First-principles data

| Formula | Method | Remark | Reaction energy E<sub>rxn</sub>, non-interacting separate adsorbates [eV] |
|---|---|---|---|
| elementary step HCHO* + * → CH<sub>2</sub>* + O* on Mo(321) | optB88-vdW//rev-vdW-DF2 | not checked against measurements | -1.30 |
| the reaction Al(CH3)Cl2* → AlCl2* + CH3* on Ru(0001) | r2SCAN+rVV10//rev-vdW-DF2 | this method puts whole depositions too far uphill; a bond is so stretched that an adsorbate may be little more than its pieces | 0.00 |